Simulation summary

At the DFT (r2SCAN) level, MgAgAu2Zn in P21/m shows a resistivity times mean free path along worst axis of 15.7 ×10⁻¹⁶ Ω m².

At the DFT (r2SCAN) level, orthorhombic NiRh₃ in Pmmm shows a states at the Fermi level of 1.39 per eV per atom.

According to r2SCAN+rVV10, C10H20N2O2 in P-1 has an electrons per atom (filled shells, C 2p) of 2.9, a band centre from the valence band top (filled shells, C 2p) of -4.22 eV, an electrons per atom (filled shells, H 1s) of 0.7, a band centre from the valence band top (filled shells, H 1s) of -4.77 eV, an electrons per atom (filled shells, O 2p) of 4.7 and a band centre from the valence band top (filled shells, O 2p) of -2.62 eV.

At the DFT (r2SCAN) level, rhombohedral Sr₂Eu(PO₄)₂ in R-3m shows an electron effective mass of 0.48 electron masses.